trigonal RuI₃ (space group P3̄1m), isolated sheet, number of layers: 2 by rVV10 (remark: doubtful) => work function φ 5.44 eV
monoclinic CsVS₂ (space group C2/c), (100) surface, d_slab = 10.2 Å by DFT (LDA) => work function φ 3.51 eV
tetragonal Mg₅Y (space group P4/mmm), (101) surface, d_slab = 16.7 Å by r²SCAN+D3(BJ) => work function φ 3.62 eV
hexagonal Mg₃Y₃Pt₂Al (space group P6̄2m), (101̄0) surface, d_slab = 12.9 Å by DFT (r2SCAN) => work function φ 3.21 eV
hexagonal Ti₄AuC₂Sb (space group P6̄m2), (112̄0) surface, d_slab = 7.8 Å by DFT (r2SCAN) => work function φ 3.94 eV
ScAuIn, thin (112̄0)-oriented layer, film thickness ~9 Å by DFT (r2SCAN) => work function φ 4.40 eV
Ta₂BSe₂, S_Se in a sheet, 1 out of 14 by DFT-PBEsol (remark: doubtful) => work function φ 5.13 eV
cubic NbRuNiAl (space group F4̄3m), (110) surface, d_slab = 10.7 Å by DFT (r2SCAN) => work function φ 4.42 eV